Compound  Symmetry  System  Theory  Result
orthorhombic NbRhP  No. 62  interstitial oxygen atom (O_i)  r2SCAN  O–host binding energy for a single guest atom 0.35 eV; ΔV_rel(O_i) 9.0 Å3; M_tot(host cell + one O atom) − M_tot(host cell) 0.00 μB
UAs2  P4/nmm  (001) surface  r²SCAN+rVV10  surface formation energy 0.90 J/m²
Cs3TiTe3  C2/m  -  HSE06  calculated band gap 1.87 eV
monoclinic CdSiAsP(110) surface  No. 9  -  r²SCAN+rVV10  surface formation energy 0.95 J/m²
hexagonal Zr3N(21-31) surface  No. 182  -  r2SCAN  surface formation energy 2.07 J/m²
BiSb2Te3  P-3m1  -  r2SCAN  cell volume per atom 34.6 Å^3/atom
tetragonal MgAs2O4  No. 135  -  HSE06  calculated minimum direct band gap 4.16 eV
M'-YTaO4  -  substitutional cerium impurity at the tantalum site (CeTa)  the study of a defect (r²SCAN, along one configuration coordinate)  full width at half height of the defect luminescence band at 300 K 0.47 eV; defect Huang-Rhys factor S 8.1
CdIn4P4S  R3m  -  the study of doping limits (r²SCAN, against HSE06's band edges)  n-type doping limit below the conduction band minimum -0.204 eV; p-type doping limit relative to the valence band maximum 0.38 eV
trigonal BaTa2O6  No. 162  substitutional lutetium impurity at the barium site (LuBa)  the study of a defect in HSE06 (with r²SCAN's lattice and size correction)  donor level below the CBM (HSE06) 1.24 eV; EA − E_VBM of the defect (HSE06) 4.73 eV; depth of the deepest CTL from the closest band edge (HSE06 hybrid functional) 1.24 eV
hexagonal Zr2Fe3Al(10-10) surface  No. 194  -  r2SCAN  work function φ 3.78 eV
orthorhombic Y2InGe2(150) surface  No. 65  -  r2SCAN  work function φ 3.69 eV